{"compound": "Ca₂EuO₆Ta", "space_group": "Pc", "method": "r²SCAN", "Ta–O nearest-neighbor distance [Å]": 1.97, "Ca–O nearest-neighbor distance [Å]": 2.25, "Eu–O nearest-neighbor distance [Å]": 2.28}
{"compound": "MnPd12Cu6", "space_group": "R-3", "method": "r²SCAN", "Pd–Cu nearest-neighbor distance [Å]": 2.65, "first-neighbor distance r(Pd–Pd) [Å]": 2.66, "Mn–Pd nearest-neighbor distance [Å]": 2.73}
{"compound": "InNTi₂Zr", "space_group": "P4/mmm", "method": "r²SCAN", "Ti–N nearest-neighbor distance [Å]": 2.09, "Zr–N nearest-neighbor distance [Å]": 2.30, "Zr–In nearest-neighbor distance [Å]": 2.95}
{"compound": "La2MgMnO6", "space_group": "C2/m", "method": "r2SCAN+U", "Mn–O nearest-neighbor distance [Å]": 1.90, "Mg–O nearest-neighbor distance [Å]": 2.03, "La–O nearest-neighbor distance [Å]": 2.41}
{"compound": "SrNi4Zn8", "space_group": "I4/mmm", "method": "r²SCAN", "Ni–Zn nearest-neighbor distance [Å]": 2.49, "Sr–Zn nearest-neighbor distance [Å]": 2.96}
{"compound": "CmSiO₄", "space_group": "I4₁/amd", "method": "r²SCAN", "Si–O nearest-neighbor distance [Å]": 1.63, "nearest-neighbour distance d(Cm–O) [Å]": 2.31}
{"compound": "IrSi₃Sr", "space_group": "I4mm", "method": "r²SCAN", "Ir–Si nearest-neighbor distance [Å]": 2.39, "Sr–Si nearest-neighbor distance [Å]": 3.17}
{"compound": "AsBa₇Bi₂O₂", "space_group": "I4/mmm", "method": "r2SCAN+rVV10", "Ba–O nearest-neighbor distance [Å]": 2.65, "Ba–Bi nearest-neighbor distance [Å]": 3.55, "Ba–As nearest-neighbor distance [Å]": 3.73}